Simulation summary

Ca2Cl3Br(11-20) surface [P-6m2, no. 187], 7.1 Å film / r²SCAN / E_surf 0.14 J/m^2
LiAgCl2(110) surface [P4/mmm, no. 123], 13.3 Å film / GGA-PBE (remark: doubtful: it includes the strain energy of another functional's geometry) / E_surf 0.03 J/m^2
CuInO2(11-20) surface [P3m1, no. 156], 3.5 Å film / GGA-PBE / E_surf 0.44 J/m^2
PtPdSi2(010) surface [Pmc2_1, no. 26], 18.2 Å film / vdW-DF-cx (remark: doubtful: it includes the strain energy of another functional's geometry) / E_surf 2.38 J/m^2
PtCu4(001) surface [Immm, no. 71], 6.5 Å film / r²SCAN / E_surf 1.96 J/m^2
CoNi3B2 [Fmm2], (110) surface, 5.4 Å film / WC (remark: doubtful: it includes the strain energy of another functional's geometry) / E_surf 3.06 J/m^2
TiPdSi2 [Pmn21], (100) surface, 7.8 Å film / GGA-PBEsol (remark: doubtful: it includes the strain energy of another functional's geometry) / E_surf 1.40 J/m^2
ZrTiS4(010) surface [P2_1/m, no. 11], 5.6 Å film / PET-OMAD-S+D3(BJ) (machine-learned potential) / E_surf 1.33 J/m^2
CsRb(010) surface [P2_1/m, no. 11], 16.8 Å film / GGA-PBE / E_surf 0.16 J/m^2
SnS2(110) surface [I-42d, no. 122], 8.7 Å film / PBE+D3 (remark: doubtful: it includes the strain energy of another functional's geometry) / E_surf 0.69 J/m^2
Ru2PtNi(110) surface [Pmmm, no. 47], 8.7 Å film / optB88-vdW / E_surf 2.28 J/m^2
SiGe2N4(010) surface [P2_1/m, no. 11], 6.0 Å film / GGA-PBEsol / E_surf 2.28 J/m^2
AsP(11-20) surface [R3m, no. 160], 21.8 Å film / GGA-PBE (remark: doubtful: it includes the strain energy of another functional's geometry) / E_surf 0.61 J/m^2
Au2AgSn(11-20) surface [P-6m2, no. 187], 6.3 Å film / PET-OMat-S (machine-learned potential) / E_surf 0.56 J/m^2
KAgBr2(10-10) surface [P-3m1, no. 164], 3.7 Å film / PBE+D3 (remark: doubtful: it includes the strain energy of another functional's geometry) / E_surf 0.26 J/m^2
BaCuSbF [P4/nmm], (100) surface, 9.0 Å film / GGA-PBE / E_surf 0.45 J/m^2
RhPd(110) surface [P4/mmm, no. 123], 5.8 Å film / GGA-PBEsol / E_surf 2.28 J/m^2
ZrN [P63/mmc], (10-10) surface, 11.1 Å film / GGA-PBEsol (remark: doubtful: it includes the strain energy of another functional's geometry) / E_surf 1.76 J/m^2
L12 Fe3Pt [Pm-3m], (111) surface, 4.3 Å film / PET-OMat-S (machine-learned potential) / E_surf 1.93 J/m^2
MgFeF4(100) surface [Cmmm, no. 65], 10.0 Å film / GGA-PBEsol / E_surf 0.57 J/m^2
LaPd2Sb2(100) surface [P4/nmm, no. 129], 9.3 Å film / r2SCAN+rVV10 (remark: doubtful: it includes the strain energy of another functional's geometry) / E_surf 0.98 J/m^2
GaAlNAs(11-20) surface [P3m1, no. 156], 3.5 Å film / GGA-PBEsol / E_surf 0.20 J/m^2
InAlO3 [R3c], (11-20) surface, 5.1 Å film / revPBE+D3(BJ) (remark: doubtful: it includes the strain energy of another functional's geometry) / E_surf 1.65 J/m^2
alpha-GeTe(11-20) surface, 8.3 Å film / PET-MAD-S 1.6 (machine-learned potential) / E_surf 0.27 J/m^2
PdNiGeSi(010) surface [P2_1/m, no. 11], 6.9 Å film / GGA-PBE / E_surf 1.32 J/m^2
HfTa2C3(10-10) surface [P-3m1, no. 164], 8.3 Å film / GGA-PBEsol / E_surf 4.05 J/m^2
Al2CS(11-20) surface [R3m, no. 160], 5.1 Å film / MACE-MPA-0 (machine-learned potential) / E_surf 0.74 J/m^2
RbO(100) surface [Immm, no. 71], 8.3 Å film / r²SCAN / E_surf 0.45 J/m^2
CoNiSi2(010) surface [Pmc2_1, no. 26], 11.5 Å film / r²SCAN (remark: doubtful: it includes the strain energy of another functional's geometry) / E_surf 3.24 J/m^2
ScVMnCo(110) surface [P4mm, no. 99], 4.1 Å film / GGA-PBE (remark: doubtful: it includes the strain energy of another functional's geometry) / E_surf 1.85 J/m^2
Au3Bi(100) surface [Pmmn, no. 59], 11.6 Å film / revPBE (remark: doubtful: it includes the strain energy of another functional's geometry) / E_surf 0.50 J/m^2
Sc2Ni2Sn(100) surface [P4/mbm, no. 127], 3.5 Å film / PET-OMat-S (machine-learned potential) / E_surf 1.39 J/m^2